{"formula": "ordered Zn₀.₅Hg₀.₅Te", "sg": "R3m, No. 160", "case": "(112̄0)-oriented surface, 11.3 Å thick film", "xc": "r2SCAN+rVV10", "specific surface energy [J m-2]": 0.31}
{"formula": "MoGeSi", "sg": "I4mm, No. 107", "case": "(100)-oriented surface, 4.9 Å thick film", "xc": "GGA-PBE", "specific surface energy [J m-2]": 2.10}
{"formula": "cubic silver oxide", "sg": "Pn3̄m, No. 224", "case": "(111)-oriented surface, 10.9 Å thick film", "xc": "MACE-MPA-0 (machine-learned potential)", "specific surface energy [J m-2]": 0.50}
{"formula": "Ni₂AuInBi", "sg": "P3m1, No. 156", "case": "(112̄0)-oriented surface, 6.5 Å thick film", "xc": "LDA", "remark": "doubtful: it includes the strain energy of another functional's geometry", "specific surface energy [J m-2]": 1.33}
{"formula": "Fe₃Co₂Ni", "sg": "P4/mmm, No. 123", "case": "(110)-oriented surface, 8.0 Å thick film", "xc": "GGA-PBEsol", "specific surface energy [J m-2]": 2.37}
{"formula": "ordered Hf₀.₇₅Ti₀.₂₅O₂", "sg": "Immm, No. 71", "case": "(010)-oriented surface, 10.1 Å thick film", "xc": "optB88-vdW", "remark": "doubtful: it includes the strain energy of another functional's geometry", "specific surface energy [J m-2]": 1.39}
{"formula": "Sc₂Pt₃Si₂", "sg": "Pbam, No. 55", "case": "(010)-oriented surface, 8.7 Å thick film", "xc": "r²SCAN", "specific surface energy [J m-2]": 1.95}
{"formula": "Ta₃GeSi₅", "sg": "C2, No. 5", "case": "(001)-oriented surface, 6.6 Å thick film", "xc": "r²SCAN", "remark": "doubtful: it includes the strain energy of another functional's geometry", "specific surface energy [J m-2]": 2.50}
{"formula": "NiPd", "sg": "R-3m", "case": "(11-20) surface, 6.6 Å film", "xc": "MEAM (force field)", "specific surface energy [J m-2]": 1.65}
{"formula": "InGa₂Al₂As₅", "sg": "R3m, No. 160", "case": "(112̄0)-oriented surface, 8.1 Å thick film", "xc": "GGA-PBEsol", "specific surface energy [J m-2]": 0.66}
{"formula": "PdNiBi₂", "sg": "P3̄m1, No. 164", "case": "(112̄0)-oriented surface, 6.4 Å thick film", "xc": "MACE-MPA-0 (machine-learned potential)", "specific surface energy [J m-2]": 0.71}
{"formula": "sodium hydrosulfide (NaHS)", "sg": "P2₁/m, No. 11", "case": "(001)-oriented surface, 11.6 Å thick film", "xc": "r2SCAN+D4", "remark": "doubtful: it includes the strain energy of another functional's geometry", "specific surface energy [J m-2]": 0.26}
{"formula": "barium monosilicide (BaSi)", "sg": "Cmcm, No. 63", "case": "(001)-oriented surface, 10.2 Å thick film", "xc": "GGA-PBEsol", "specific surface energy [J m-2]": 0.65}
{"formula": "ordered Zn₀.₅Cd₀.₅O", "sg": "P4/mmm, No. 123", "case": "(110)-oriented surface, 11.5 Å thick film", "xc": "GGA-PBE", "specific surface energy [J m-2]": 0.37}
{"formula": "ordered Hf₀.₅Zr₀.₅H₂", "sg": "C2/m, No. 12", "case": "(010)-oriented surface, 7.0 Å thick film", "xc": "r²SCAN", "remark": "doubtful: it includes the strain energy of another functional's geometry", "specific surface energy [J m-2]": 1.91}
{"formula": "C14 Be2V", "sg": "P63/mmc", "case": "(10-10) surface, 3.8 Å film", "xc": "GGA-PBE", "remark": "doubtful: it includes the strain energy of another functional's geometry", "specific surface energy [J m-2]": 3.26}
{"formula": "Ga2AlP3", "sg": "I-4m2", "case": "(100) surface, 3.9 Å film", "xc": "PBE+D3", "remark": "doubtful: it includes the strain energy of another functional's geometry", "specific surface energy [J m-2]": 0.81}
{"formula": "ordered Sn₀.₅Ge₀.₅O₂", "sg": "Cmmm, No. 65", "case": "(010)-oriented surface, 10.0 Å thick film", "xc": "r2SCAN+rVV10", "remark": "doubtful: it includes the strain energy of another functional's geometry", "specific surface energy [J m-2]": 1.60}
{"formula": "AgSnTeSe", "sg": "R3m, No. 160", "case": "(112̄0)-oriented surface, 6.3 Å thick film", "xc": "MACE-MPA-0 (machine-learned potential)", "specific surface energy [J m-2]": 0.30}
{"formula": "KFe₂S₃", "sg": "Cmcm, No. 63", "case": "(110)-oriented surface, 6.7 Å thick film", "xc": "r²SCAN", "remark": "doubtful", "specific surface energy [J m-2]": 0.18}
{"formula": "AgGaSbCl", "sg": "R3m, No. 160", "case": "(112̄0)-oriented surface, 8.7 Å thick film", "xc": "rSCAN", "remark": "doubtful: it includes the strain energy of another functional's geometry", "specific surface energy [J m-2]": 0.28}
{"formula": "InGa₂P₃", "sg": "Imm2, No. 44", "case": "(010)-oriented surface, 5.9 Å thick film", "xc": "PET-MAD-S 1.6 (machine-learned potential)", "specific surface energy [J m-2]": 0.87}
{"formula": "A-type lutetium oxide", "case": "(101̄1)-oriented surface, 8.1 Å thick film", "xc": "MACE-MPA-0+D3(BJ) (machine-learned potential)", "specific surface energy [J m-2]": 1.28}
{"formula": "AgZn₂", "sg": "P6₃/mmc, No. 194", "case": "(101̄0)-oriented surface, 13.1 Å thick film", "xc": "GGA-PBEsol", "specific surface energy [J m-2]": 1.07}